Simulation summary

At the PBE level, InScPI [P-6m2] (remark: doubtful: it includes the strain energy of another functional's geometry) shows a ΔEf of -0.73 eV atom⁻¹.
According to PBEsol, VNbO4 [Cmmm] (-1.2% uniaxial strain along [100]) has a V/N of 10.7 Å3/atom.